{"formula": "Y2Ge2O7 (110)", "sg": "C2/m", "xc": "r²SCAN", "ionization potential [eV]": 6.80}
{"formula": "Sr3Cu2Sc2O5S2 (001)", "sg": "I4/mmm", "xc": "r²SCAN", "ionization potential [eV]": 5.20}
{"formula": "Cu2BeSiTe4", "sg": "I-42m", "xc": "HSE06+D3", "computed bandgap energy [eV]": 0.91}
{"formula": "BaCo2In9", "sg": "P6/mmm", "xc": "r²SCAN+rVV10", "crystal density [g/cm^3]": 7.72, "formation energy with respect to competing phases [meV per atom]": 12, "cohesive energy (E_coh) [eV/atom]": 3.22, "Fermi-level density of states [per eV per atom]": 0.17}
{"formula": "Ti2SiN", "sg": "P6_3/mmc", "xc": "r²SCAN, Reuss's bound at 300 K", "Reuss bulk modulus K_R at 300 K (r2SCAN) [GPa]": 180.3}
{"formula": "Ta2NbAu2 (001)", "sg": "I4/mmm", "xc": "r²SCAN", "E_vac − E_F [eV]": 4.80}
{"formula": "CoNi3Si4", "sg": "Pm", "xc": "r²SCAN", "volume [Å^3/atom]": 11.8}
{"formula": "NaSmCoWO6", "sg": "P2_1", "xc": "r²SCAN+U+rVV10", "remark": "4f moments left out", "largest site-resolved magnetic moment [μB]": 2.60, "magnetization [T]": 0.00, "FM stabilisation energy against the most favourable competing order [meV per magnetic atom]": -4}